First-principles data

## chlorine adatom on free-standing single-layer 1T-ZrS2
rev-vdW-DF2 results
remark: a carrier spreads over the cell; its spin or shape changed in this method; not checked against measurements
binding energy of the free neutral atom to the sheet (positive if bound): 1.23 eV

## an adatom of Sb on free-standing monolayer 1T-HfS2
HSE06 hybrid DFT results
remark: not checked against measurements
binding energy of the free neutral atom to the sheet (positive if bound): 0.26 eV

## adatom of H on free-standing monolayer WS2 (2H) under 2% biaxial tension
HSE06 hybrid DFT results
remark: not checked against measurements
binding energy of the free neutral atom to the sheet (positive if bound): 0.41 eV

## bromine ad-atom on a single freestanding sheet of 2H-phase MoS2
rev-vdW-DF2 results
remark: not checked against measurements
binding energy of the free neutral atom to the sheet (positive if bound): 0.81 eV